Computed values

Q: What does r²SCAN+rVV10 give for a (111)-oriented BaTiO3/CaTiO3 perovskite superlattice (2/2 cation-layer stacking, stress-free) (remark: not checked against measurements)?
A: The E_form from 0.5 perovskite-type BaTiO3 and 0.5 perovskite-type CaTiO3 is 177.9 meV per formula unit.